{"formula": "wurtzite ZnO", "sg": "P63mc", "case": "Ag on Zn's site next to N on O's site, charge +3, spin 1/2, about Cs symmetry, nucleus: N with 1 O at 1.23 Å and 1 Ag at 2.04 Å, part of the defect and with the most spin", "xc": "hybrid DFT (HSE06)", "PAW-sphere p spin population of the atom [electrons]": 0.557}
{"formula": "NiSi", "sg": "#62", "case": "freestanding (100) thin film (t = 1.28 nm), 20 atomic layers thick, terminated on each side by Si 0.87 Å above the next Ni plane before relaxation, ordered top-side F adsorption at 5.4×10¹⁴ atoms/cm²", "xc": "RPBE on rescaled r2SCAN geometries", "remark": "this method missed its lab check on elements' work functions", "(Φ_top + Φ_bottom)/2 [eV]": 5.25}
{"formula": "bare monoclinic ZrO2(-111)", "case": "C atom (in C12H10Co2O6; bonded to 3 C and Co) of reacted dicobalt hexacarbonyl tert-butylacetylene (rearranged), coverage 0.75 per nm²", "xc": "PBEsol ΔSCF on r2SCAN+rVV10 geometries", "remark": "not checked against measurements; other products may be lower", "core-level C 1s binding-energy shift (relative to C bonded to 2 C and 2 Co in gaseous CCTBA) [eV]": -0.17}
{"formula": "SiH₃Cl(ads) → SiH₃(ads) + Cl(ads) on TaSi₂(10-12) (Si termination, I precoverage 6.5 nm⁻²)", "case": "simulation cell of 1.53 nm² in the surface plane", "xc": "harmonic transition-state theory on r2SCAN+rVV10//rev-vdW-DF2", "remark": "the same calculation in rev-vdW-DF2 missed its lab check on clean surfaces' barriers; the barrier may be far too high, as the path may not begin at the reactant's lowest pose; the surface itself rearranges; the search may have missed a lower arrangement of the layer", "log10(sr) at 300 °C, with sr the reactive sticking coefficient without blocking by the layer": -18.2}
{"formula": "WSi2", "sg": "I4/mmm", "case": "Sc on W's site", "xc": "PBEsol on r2SCAN geometries", "remark": "not checked against measurements; may not be converged with the cell's size", "dissolution energy of Sc with elemental bulk Sc and W as reference states [eV]": 0.78}
{"formula": "a-In-Ga-O (cation ratio In:Ga = 3:1)", "case": "O atom (neighbours Ga at 1.90 Å (which has 6 O), In at 2.11 Å (5 O), In at 2.18 Å (6 O)), non-defective cell, melt-quench realization 7, spectrum broadened by 1 eV, photon energies calibrated using the experimental ZnO peak", "xc": "r2SCAN with half a core hole", "remark": "not checked against measurements; a learned potential made the glass", "oxygen K-edge photoabsorption cross section at peak 1 of 3 [Mb]": 0.82, "O K-edge XAS intensity at the top of peak 2 of 3 (as a cross section) [Mb]": 0.93, "O K-edge XANES peak cross-section (peak 3 of 3) [Mb]": 0.96}
{"formula": "ZB GaAs", "case": "complex of B incorporated on the Ga sublattice and H at an interstitial site, charge +1, Cs symmetry, local vibrational mode: the highest of 6, mainly a stretch of As-H", "xc": "PBEsol at r2SCAN's lattice", "remark": "the structure may be metastable in r2SCAN; rough, as the stretch pulls hard on its neighbours", "harmonic frequency calculated in the 64-atom host supercell with one k-point [cm^-1]": 1946}
{"formula": "non-crystalline In–Ga–Zn oxide with [In]:[Ga]:[Zn] = 5:1:6", "case": "Zn atom (bonded to 4 O; 3.99 Å from the defect) at interstitial H (charge +1; as a hydroxyl; nearest metals Ga at 2.6 Å, In at 2.7 Å, In at 2.8 Å, In at 2.9 Å and Zn at 3.3 Å)", "xc": "HSE06 on r2SCAN geometries", "remark": "such values missed their lab check; a learned potential made the glass", "nuclear quadrupole coupling constant C_Q of ⁶⁷Zn [MHz]": 28.0}
{"formula": "H₃PO₄-induced In–O bond scission in In(OH)₂(H₂O)-OSi(OH)₃ (a cluster representing indium silicate) in water", "case": "3 additional explicit H₂O, etchant at 1 mol L⁻¹, path starting with binding of the new group at the metal center", "xc": "ωB97M-V/SMD//B3LYP-D4", "remark": "this method missed its lab check; includes the metal's uptake of water; the metal may hold too few waters; forms with a further bridge, which can be much lower, were left out", "ΔG(separated reactants → product complex) at 25 °C [kJ/mol]": -74.9}
{"formula": "HCHO* dissociation to CH₂* and O* on the PhEt-covered Mo(110) surface (1.7 PhEt/nm²)", "case": "1.75 nm² cell, PhEt: ethylbenzene", "xc": "harmonic transition-state theory on optB88-vdW//rev-vdW-DF2", "remark": "the same calculation in rev-vdW-DF2 missed its lab check on clean surfaces' barriers; the search may have missed a lower arrangement of the layer", "log10 of the forward rate constant in s⁻¹ at 200 °C": 9.1, "log10 of the forward rate constant in s⁻¹ at 300 °C": 9.8, "log10 of the forward rate constant in s⁻¹ at 400 °C": 10.3, "log10(k_rev/s⁻¹) at 300 °C, per site at unit coverages": -5.5}
{"formula": "initially unpassivated ruthenium (10-10) surface with chlorine adsorbed to an areal density of 8.7 atoms/nm²", "case": "lateral cell area of 0.92 nm²", "xc": "RPBE//r2SCAN+rVV10", "remark": "r2SCAN+rVV10 missed its lab check on level shifts; r2SCAN+rVV10's magnetism here may be an artefact", "work function [eV]": 4.60, "work function change relative to the unmodified surface [eV]": 0.03}
{"formula": "Al₂O₃ on (0001)-oriented Al₀.₂₅Ga₀.₇₅N", "case": "Al atom (bonded to 3 N at 1.87 to 1.88 Å and 1 S at 2.25 Å; bonded to the added S; 1.7 Å into the Al0.25Ga0.75N from the interface at the N face (000-1) of Al0.25Ga0.75N) at an N dangling bond (backed by three Al) with S in place of the N (charge 0; 0.7 Å into the Al0.25Ga0.75N from the interface at the N face (000-1) of Al0.25Ga0.75N) in a stack", "xc": "r2SCAN ΔSCF on HSE06 geometries", "remark": "atoms' shifts narrowly missed their lab check; one small model of the interface; the glass has partly ordered; the frozen core made Al's shifts 12% off in test molecules", "EB(Al 2p) − ⟨EB⟩(Al 2p inside defect-free Al₀.₂₅Ga₀.₇₅N) [eV]": 0.09}
{"formula": "interstitial O near the interface of amorphous Al2O3 on bixbyite In2O3(001)", "case": "5.0 Å into the amorphous Al2O3 from interface 1, bonded to 2 Al + 1 O at charge 0, bonded to 3 Al at charge -2", "xc": "HISS", "remark": "one site in one model; shallow levels aren't counted; its depth differs with its charge", "energetically favored charge state for a Fermi energy at the top of the bixbyite In₂O₃ valence band [e]": 0.00, "stable defect charge at EF − E_VBM = Eg in bixbyite In₂O₃ [e]": -2}
{"formula": "initially bare MgO(100), then modified (O replaced by 2 F: 5.7 per nm²)", "case": "recoil ejection of F from the surface, kick along the outward normal to the F atom, which has 3 F-Mg bonds to the surface and is outermost, 1.41 nm² cell at 0 K, one trajectory after a recoil of 10.26 eV", "xc": "r2SCAN molecular dynamics", "remark": "the fragment may still share charge with the slab where its flight was stopped", "potential energy change at 5.31 fs [eV]": 0.33, "potential energy change at 10.78 fs [eV]": 1.19, "potential energy change at 15.6 fs [eV]": 2.09, "potential energy change at 21.82 fs [eV]": 3.15, "potential energy change at 28.63 fs [eV]": 4.15, "potential energy change at 34.81 fs [eV]": 4.97}
{"formula": "α-cristobalite SiO2(101) with 4.9 single silanols per nm²", "case": "band of the bend of OH bonded to Si (mixed with the Si-O stretch of OH bonded to Si; motion of the slab's own bonds; 2 modes per cell) at the reacting site before the step O-H* + SiMe3(OMe) → O-SiMe2(OMe)* + CH4, 1.6 nm² cell", "xc": "rev-vdW-DF2", "remark": "not checked against measurements", "infrared intensity per cell for polarization perpendicular to the surface [km/mol]": 16}
{"formula": "alpha-Al₂O₃", "sg": "#167", "case": "N at an interstitial site, net charge +3 per defect, number density 1 x 10^20/cm^3, scattering by free charge carriers excluded", "xc": "HSE06 (partly with r2SCAN force constants) + T-matrix and Boltzmann transport", "remark": "the same calculation in r2SCAN missed its lab check on dopants that give free carriers; the defect's scattering is probably a little low", "average inverse relaxation time for phonon-defect scattering at 2 THz [ns⁻¹]": 2.0, "average inverse relaxation time for phonon-defect scattering at 3 THz [ns⁻¹]": 12, "average inverse relaxation time for phonon-defect scattering at 4 THz [ns⁻¹]": 46, "average inverse relaxation time for phonon-defect scattering at 6 THz [ns⁻¹]": 330, "average inverse relaxation time for phonon-defect scattering at 8 THz [ns⁻¹]": 270, "average inverse relaxation time for phonon-defect scattering at 12 THz [ns⁻¹]": 250}
{"formula": "gaseous SiMe3Et", "case": "name: ethyltrimethylsilane", "xc": "binary-encounter-Bethe (BEB) theory on Hartree-Fock orbitals with an ωB97M-V threshold", "remark": "this method missed its lab check", "maximum total ionisation cross section by electron impact [Å²]": 17.6}
{"formula": "dissociation of adsorbed AlH(CH₃)₂ into adsorbed Al(CH₃)₂ and H on Al/Rh-terminated RhAl(110) at a preadsorbed Rh coverage of 15.8 nm⁻²", "case": "simulation cell of 1.01 nm² in the surface plane", "xc": "rev-vdW-DF2", "remark": "this method missed its lab check on clean surfaces' barriers; the clean surface was searched harder than the layer; the clean surface's value is doubtful; the top lies below the separated reactants or products", "transition-state destabilisation relative to the clean surface, both energies referenced to the gas (positive = less stable) [eV]": -0.79}
{"formula": "rutile SnO₂", "case": "complex of N incorporated on the O sublattice and Zn incorporated on the Sn sublattice, charge 0, spin 1/2, about C1 symmetry, nucleus: Zn with 5 O at 1.92 to 2.22 Å, part of the defect, 2.46 Å from the atom with the most spin", "xc": "PBEsol on HSE06 geometries", "remark": "the isotropic part lacks core polarization", "a_iso(⁶⁷Zn) [MHz]": -4.83, "⁶⁷Zn anisotropic hyperfine constant b (A∥ = a + 2b) [MHz]": -2.96}
{"formula": "amorphous HfO₂ with 6.7 F atoms/nm²", "case": "C atom (bonded to 3 H and Si; one of 6 alike) of intact adsorbed SiMe3(NHSiMe3), surface coverage 0.84 nm⁻²", "xc": "HSE06 ΔSCF on r2SCAN+rVV10 geometries", "remark": "its lab check passed, but had no case like this; one small patch, and a learned potential made the glass; the surface is metastable, as it has a lower form", "BE(C 1s) relative to E_vac of the surface prior to adsorption (single-line experimental calibration) [eV]": 289.87}
{"formula": "AlSb(110) clean surface", "case": "neutral Bi atom on Sb's site, 1.61 nm² slab cell", "xc": "ωB97M-V//r2SCAN+rVV10", "remark": "r2SCAN+rVV10 missed its lab check", "E(top layer) − E(layer 6) [eV]": -0.28, "E(layer 2) − E(layer 6) [eV]": -0.02, "ΔE_seg(L6→L3), negative for favourable segregation [eV]": -0.03, "layer-6-to-layer-4 segregation energy, negative values favour segregation [eV]": 0.00}
{"formula": "ZrHfO₄", "sg": "#7", "case": "complex of Mg incorporated on the Hf sublattice and H at an interstitial site, M_tot = 0 μ_B at q = +1, M_tot = 1 μ_B at q = 0", "xc": "DD-r2SCAN", "remark": "one charge is never the lowest (negative U)", "ΔQ (+1/0) [amu^½ Å]": 5.61, "ΔR_max between charge states +1 and 0 [Å]": 0.96}
{"formula": "HfSiO4", "sg": "I41/amd", "case": "Mn on Hf's site, charge 0, spin 3/2, about C2v symmetry, nucleus: O with 1 Si at 1.60 Å and 1 Hf at 2.00 Å, 2.81 Å from the atom with the most spin, mean of 2 alike", "xc": "r2SCAN on HSE06 geometries", "remark": "in a test radical the isotropic part was over 25% off the all-electron value", "¹⁷O isotropic hyperfine coupling constant [MHz]": -1.92, "axial component of the ¹⁷O hyperfine tensor, (A∥ − A_iso)/2 [MHz]": -1.36}
{"formula": "RhSi", "sg": "Pnma", "case": "Sb migration by the vacancy mechanism, on Si's site, paired with a vacancy of Si, axes b < a < c", "xc": "DFT (r2SCAN)", "remark": "not checked against measurements", "vacancy–solute binding energy, positive for attraction [eV]": 0.41}